DFT results

diffusion of the pair of substitutional Sn and a vacancy on Si sites along the (112)[1-10] symmetric tilt grain boundary in C11b MoSi2
functional: r2SCAN meta-GGA
remark: not checked against measurements
segregation energy from the same defect in bulk MoSi2 (negative if bound): -3.18 eV